Calculated properties

a-Ta$_{2}$O$_{5}$ slab with 4.7 surface OH per nm², reaction MoCl5 → MoCl4* + Cl* at a full inhibitor layer of (dimethylamino)trimethylsilane (bound by SiMe3(NMe2) + H* → SiC3H9* + C2H7N; 3.9 per nm²), less one molecule per cell,, 1.27 nm² cell, gas at 10 Pa | transition-state theory on HSE06-D3(BJ)//r2SCAN+rVV10 (remark: not checked against measurements; a higher saddle may lie on the way; an unconfirmed saddle; one patch of a glass that a learned potential made; the slab has a lower form; with estimated vibrations) | Arrhenius activation energy referenced to the adsorbed state at 400 °C 0.69 eV | log k (base 10, k in s⁻¹) for the surface reaction from the adsorbed state at 400 °C 7.7 | log10 of the one-way (forward) rate per site in s⁻¹ at 400 °C, with no reverse reaction -0.8
gas-phase reaction YCl3 + H2O → YCl2(OH) + HCl | PBE0-D3(BJ) (remark: not checked against measurements) | reaction enthalpy at 298 K 40.5 kJ mol⁻¹ | ΔrS(298 K, 1 bar) 8 J/(mol K)
clean Ru(0001), reaction Ru(tmm)(CO)3 → C7H5O3Ru* + H* (by C-H scission; Ru(tmm)(CO)3 = tricarbonyl(trimethylenemethane)ruthenium) at a full inhibitor layer of butylphosphonic acid (bound by BuPO3H2 → PC4H10O3* + ½ H2; 5.7 per nm²), 1.57 nm² cell, gas at 10 Pa | transition-state theory on optB88-vdW//r2SCAN+rVV10 (remark: not checked against measurements; a surface atom is drawn up, over an unknown barrier; from a constrained structure, not a true saddle; its electronic state is in doubt; the reference layer relaxed to a lower form; with estimated vibrations) | log k (base 10, k in s⁻¹) for the surface reaction from the adsorbed state at 250 °C -64.6
gas-phase dissociative ionization e⁻ + HfH(vinyl)3 → Hf(vinyl)3⁺ + H + 2 e⁻ | B2GP-PLYP-D3(BJ)//ωB97X-D3(BJ) (remark: not checked against measurements) | E$_{th}$ (thermochemical, 0 K) 8.91 eV
the gas-phase dissociation MoCp2(NH2)⁻ → MoCp2⁻ + NH2 | ωB97M-V//ωB97X-D3(BJ) (remark: not checked against measurements) | fragmentation energy at 0 K 2.42 eV
FSG (SiOF) with 7 at.% F (modeled as Si$_{36}$F$_{8}$O$_{68}$), reaction Si-O + NH3 → Si-NH2 + H-O of one molecule with one Si-O bond, at one 1.63 Å bond picked for a low transition state and for a low product, with the attacked Si bonded to 4 O, and the leaving O to 2 Si at an angle of 123° to the bond | rev-vdW-DF2 on r2SCAN+rVV10 geometries (remark: barely checked against measurements; the glass is a bond-switching model; other bonds change too; probably about 0.2 eV too low, to judge by coupled cluster on molecules; includes the molecule's move from another atom, where it may react more easily) | energy barrier relative to the most stable pre-reaction complex at the bond 0.72 eV
gadolinium-doped wurtzite AlN (8.33% of cation sites), (0001) film at +3% biaxial strain, one quasi-random Al44Gd4N48 cell | r2SCAN+rVV10 (remark: this method missed its lab check) | thickness-extensional coupling factor squared, k_t² 16.3 %
amorphous In-Ga-Zn oxide (In:Ga:Zn = 1:3:2), O atom (bonded to 1 In, 1 Ga and 1 Zn; 4.00 Å from the defect) at interstitial H (charge -1; as a hydroxyl; nearest metals Zn at 2.6 Å, Ga at 2.6 Å, Ga at 2.7 Å, In at 3.3 Å and In at 3.3 Å) | r²SCAN (remark: not checked against measurements; a learned potential made the glass; metals trap two of the electrons, and in HSE06 such forms are almost never as stable as charge +1; without the cell's charged background, about 0.2 eV higher per unit of positive charge; with the core hole its sign may differ) | initial-state oxygen 1s core-electron binding energy minus its mean value in the film without defects -0.04 eV | initial-state contribution to the O 1s binding energy shift, referenced to the same atom with no defect present -0.06 eV
amorphous In-Ga-Zn-O (In:Ga:Zn = 1:2:1), O atom (bonded to 3 Ga; 2.98 Å from the defect) at an O vacancy (charge 0; the missing O was bonded to 2 Ga and 1 Zn; nearest metals Ga at 1.5 Å, Ga at 1.6 Å, Zn at 2.1 Å, Zn at 3.4 Å and Ga at 3.5 Å) | HSE06 on r2SCAN geometries (remark: such values missed their lab check; a learned potential made the glass) | ¹⁷O quadrupolar coupling constant C_Q 4.50 MHz
solid Co(acac)3, molecular crystal, space group P21/c, 4 formula units per primitive cell | PBE0-D4//rev-vdW-DF2 (remark: the same calculation in rev-vdW-DF2 missed its lab check on differences between like compounds) | electronic energy change on sublimation (no vibrational terms) 129.7 kJ mol⁻¹ | enthalpy of sublimation at 298 K 123.1 kJ mol⁻¹ | change in D4 dispersion energy on sublimation (static, gas minus crystal) 136.5 kJ mol⁻¹
4H-SiC (P6$_{3}$mc, No. 186), P incorporated on the C sublattice next to a missing C atom (PC–VC), 4H polytype, charge +2, spin 1/2, on the quasi-cubic site of C and the quasi-cubic site of C, about C1 symmetry, nucleus: Si with 3 C at 1.83 to 1.87 Å, with the most spin | DD-PBE0 on HSE06 geometries | integrated spin magnetization in the atom's Voronoi volume 0.196 electrons
ligand redistribution MoO$_{2}$Br$_{2}$(g) + AlH(CH$_{3}$)$_{2}$(g) → MoH(O)$_{2}$Br(g) + Al(CH$_{3}$)$_{2}$Br(g) | ωB97X-D3(BJ) | r(Mo–H) for the bond formed in the first product 1.70 Å | Mayer bond index for the Mo-H bond formed in the first product 0.93 | Mo Hirshfeld charge (first product) 0.83 e | new Al–Br bond length in the second product 2.27 Å | MBO of the newly formed Al–Br bond in product 2 1.12 | Hirshfeld atomic charge of Al in the second reaction product 0.55 e
the reaction Co(acac)* → Co* + acac* on Si-terminated CoSi2(111), acac: acetylacetonate | rev-vdW-DF2 (remark: this method puts whole depositions too far uphill) | energy change of the surface reaction, each species adsorbed on its own -0.04 eV
V3PN (Cmcm), r2SCAN structure, axes a < c < b | PBEsol + Boltzmann transport with a constant relaxation time (remark: the same calculation in r2SCAN missed its lab check on Hall coefficients for a constant mean free path) | normal Hall coefficient at 295 K (low field along a, negative for n-type conduction) -0.759 ×10⁻¹⁰ m³/C | ordinary R$_{H}$ at 295 K (H ∥ b, low-field limit, negative if electron-like) -2.04 ×10⁻¹⁰ m³/C | normal Hall coefficient at 295 K in a weak magnetic field parallel to c (negative for n-type conduction) -3.77 ×10⁻¹⁰ m³/C | low-field ordinary Hall constant at 295 K, averaged over field directions (positive if hole-like) -2.19 ×10⁻¹⁰ m³/C
gas-phase DEA reaction CoCl(CO) + e⁻ → Co(CO)⁻ + Cl | r2SCAN-D4//ωB97X-D3(BJ) (remark: not checked against measurements) | E$_{th}$ (thermochemical, 0 K) 3.69 eV
Ir_5 cluster on the clean TiC(100) surface, unreacted with the surface | GGA-PBEsol (remark: the same calculation in r2SCAN+rVV10 missed its lab check; a larger cell may hold a lower, longer shape; rests on an intact structure that is metastable against reacting with the surface) | energy of the heaped or upright form less the flat-lying form 0.37 eV
a shorted capacitor of polar (Pca21) Hf0.5Zr0.5O2 (001) between Mo(110) electrodes, 8 cation planes thick, ordered alloy, bcc Mo strained to fit the film, abrupt single-domain model, polarization counted from cubic fluorite, polarized from bottom to top, with one O vacancy between cation planes 3 and 4 from the bottom, on a site that is threefold in the bulk, one per 79 Å², neutral cell, planes counted from the interface that the polarization points away from | r2SCAN+rVV10 (remark: not checked against measurements; the defect is spread over several sites) | average cation Bader charge in cation layer 1 2.39 e | average cation Bader charge in cation layer 2 2.66 e | average cation Bader charge in cation layer 3 2.66 e | average cation Bader charge in cation layer 4 2.66 e | average cation Bader charge in cation layer 5 2.67 e | average cation Bader charge in cation layer 6 2.67 e
gaseous TaCl4(OMe), name: tetrachloro(methoxo)tantalum | PBE0-D3(BJ)//ωB97X-D3(BJ) (remark: not checked against measurements) | ionization energy without geometry relaxation 10.48 eV | AIE 9.63 eV | VEA 1.27 eV | adiabatic electron affinity 2.03 eV | E(neutral) − E(anion) at the anion's equilibrium geometry 2.35 eV
c-Si, Au in an interstitial position ($\mathrm{Au_{i}}$), charge 0, spin 1/2, about Td symmetry, nucleus: Si with 4 Si at 2.34 to 2.44 Å and 1 Au at 2.49 Å, 2.49 Å from the atom with the most spin, mean of 4 alike | PBEsol on HSE06 geometries (remark: this charge is never the stable one; probably depends on the cell's size; the isotropic part lacks core polarization) | ²⁹Si isotropic hyperfine coupling constant -44.3 MHz | ²⁹Si anisotropic HFCC A$_{aniso}$ (A∥ = A$_{iso}$ + 2A_aniso) 0.25 MHz
Al$_{2}$O$_{3}$ (amorphous, 7.2 surface F per nm²), surface Al atom (bonded to F and 2 O, and to F of the adsorbate; 1.0 Å below the adsorbate-free surface's top heavy atom) beside intact adsorbed SiF4, coverage 0.90 per nm² | r2SCAN+rVV10 (remark: one small patch, and a learned potential made the glass; the surface is metastable, as it has a lower form; at best metastable, as a reacted form is lower; a bond of the surface opens) | aluminum–fluorine bond length 1.63 Å | minimum bond distance r$_{min}$(Al–O) 1.74 Å | d$_{max}$(Al–O) 1.79 Å | Al–F bond length to the adsorbate 1.76 Å
a single Ir adatom at a close-packed step of Ta(110) | transition-state theory on PBEsol (remark: the same calculation in r2SCAN+rVV10 missed its lab check on barriers) | downhill hop rate across the step edge, per path, 25 °C 4.4e-19 s⁻¹ | downhill hop rate across the step edge, per path, 100 °C 5.9e-13 s⁻¹ | downhill hop rate across the step edge, per path, 250 °C 5.6e-06 s⁻¹ | downhill hop rate across the step edge, per path, 400 °C 0.042 s⁻¹
gas-phase reaction W(NEt2)5 → W(NEt2)4 + NEt2 | r2SCAN-D4//PBE0-D3(BJ) (remark: not checked against measurements) | ΔH$_{diss}$(298 K) of the bond 166.0 kJ mol⁻¹
amorphous In-Ga-Zn-O (In:Ga:Zn = 2:1:1), In atom (bonded to 6 O; 3.84 Å from the defect) at an O vacancy holding one H (charge -1; as H on metal; the missing O was bonded to 1 In, 1 Ga and 1 Zn; nearest metals Zn at 1.9 Å, In at 2.2 Å, Ga at 2.4 Å, Ga at 3.0 Å and Ga at 3.4 Å) | r²SCAN (remark: such values missed their lab check, which had only other elements; a learned potential made the glass; metals trap two of the electrons, and in HSE06 such forms are almost never as stable as charge +1; includes a lasting rearrangement of the glass) | ¹¹⁵In NQCC (C_Q) -253 MHz | asymmetry η$_{Q}$ of the quadrupole coupling tensor 0.40
bare TiN(100) versus amorphous SiO2 with 4.1 OH per nm², initial uptake of (benzene)(1,3-cyclohexadiene)ruthenium after the inhibitor acetic acid (100 Pa; a layer with a one-molecule gap in each cell wherever it stays), precursor at 10 Pa | transition-state theory on rev-vdW-DF2//r2SCAN+rVV10 (no better than guessing on published processes) (remark: this method missed its lab check on sticking probabilities; first steps on ideal surfaces, not a film's selectivity; one patch of a glass that a learned potential made; the limits are for a further step that takes 1 s or no time; the slab has a lower form; this approach missed its lab check on selectivity; uptake on SiO2 is rough; uptake on TiN(100) is rough) | lower limit of the base-10 logarithm of the rate of uptake on TiN(100) relative to that on SiO$_{2}$ at 150 °C 7.1 | upper-bound log10 uptake-rate ratio TiN(100)/SiO$_{2}$ at 150 °C 20.7